At the PBEsol with spin–orbit coupling level, Pt2Te3 [R-3m] shows an intrinsic resistivity at 300 K of 22.0 uOhm cm.
According to r2SCAN, β-molybdenum monoboride [Cmcm, No. 63] has an intrinsic resistivity at 300 K of 13.0 uOhm cm. In the lab, it shows a resistivity of 25 μΩ cm (β, rhombic).
According to r2SCAN, Cu2Mg Laves phase has an intrinsic resistivity at 300 K of 4.7 uOhm cm. In experiments on it, the resistivity is 5.24 μΩ cm (298 K).
At the r2SCAN level, cubic Laves phase Ir2Lu shows an intrinsic resistivity at 300 K of 75.0 uOhm cm.
At the PBEsol level, Ba2YIrO6 [Fm-3m] shows an intrinsic resistivity at 300 K of 64.0 uOhm cm.
At the r2SCAN level, Ti2Nb2C3 [C2/m] shows an intrinsic resistivity at 300 K of 28.0 uOhm cm.
According to PBEsol with spin–orbit coupling, IrLi2Si3 [P6_3/mmc, No. 194] has an intrinsic resistivity at 300 K of 35.0 uOhm cm.
According to PBEsol with spin–orbit coupling, rock-salt LaTe [Fm-3m] has an intrinsic resistivity at 300 K of 24.0 uOhm cm. Measurements on it find a resistivity of 50 μΩ cm (NaCl type).
At the PBEsol with spin–orbit coupling level, SnPt2Si2 [P6_3/mmc, No. 194] shows an intrinsic resistivity at 300 K of 14.0 uOhm cm.
At the PBEsol level, Ni20Fe3B6 [Fm-3m, No. 225] shows an intrinsic resistivity at 300 K of 21.0 uOhm cm.
According to PBEsol with spin–orbit coupling, SrIrGa6 [P4/mmm] has an intrinsic resistivity at 300 K of 25.0 uOhm cm.
According to r2SCAN, AuNi2Ge4 [R-3m, No. 166] has an intrinsic resistivity at 300 K of 14.0 uOhm cm.
According to r2SCAN, GaHf4Ge [I422, No. 97] has an intrinsic resistivity at 300 K of 31.0 uOhm cm.
According to PBEsol with spin–orbit coupling, hcp Hf [P63/mmc] has an intrinsic resistivity at 300 K of 34.0 uOhm cm. Measurements on it find a resistivity of 32.2 μΩ cm (293 K).
At the r2SCAN level, CuZrSi2 [P4/nmm, No. 129] shows an intrinsic resistivity at 300 K of 23.0 uOhm cm.
According to r2SCAN, ZnNi4Ti3 [R-3m, No. 166] has an intrinsic resistivity at 300 K of 100.0 uOhm cm.